| compound | case | functional | remark | result |
|---|---|---|---|---|
| γ-InSe (R3m) with P on 6.25% of the Se sites (1.1×10²¹ cm⁻³) | bulk layered crystal, periodic array of neutral dopants, site beside 3 In (in its layer's lower half, along z), at the undoped r2SCAN+rVV10 lattice, site symmetry 3m, no spin-orbit coupling | HSE06 on r²SCAN+rVV10 geometries | not checked against measurements | calculated host bandgap before doping 1.119 eV |
| product-complex minimum on the gas-phase potential energy surface for the protolysis NiCl2 + HI → NiClI + HCl | triplet state | r²SCAN-D4//ωB97X-D3(BJ) | not checked against measurements | H − H(separated reactants) at 298 K -57.1 kJ/mol |
| α-AlF3(01-12) at its sixfold site | reaction Al* + 3 F* + 3 SiCl4(g) → Al vacancy + AlCl3(g) + 3 SiFCl3(g) at a top Al atom (originally bonded to 6 F), 1.92 nm² cell | rev-vdW-DF2//r²SCAN+rVV10 | r2SCAN+rVV10 missed its lab check on which materials etch | overall energy of reaction per atom etched 4.10 eV |
| amorphous form of InGaZnO4 | Zn atom (bonded to 4 O; 2.90 Å from the defect) at an O vacancy holding one H (charge -1; as H on metal; the missing O was bonded to 1 In, 1 Ga and 1 Zn; nearest metals Ga at 1.7 Å, Zn at 1.7 Å, In at 2.4 Å, Ga at 2.6 Å and In at 2.9 Å) | LAK on r²SCAN geometries | such values missed their lab check; a learned potential made the glass; it may ionize in a larger cell; metals trap two of the electrons, and in HSE06 such forms are almost never as stable as charge +1 | nuclear quadrupole coupling constant C_Q of ⁶⁷Zn 16.4 MHz |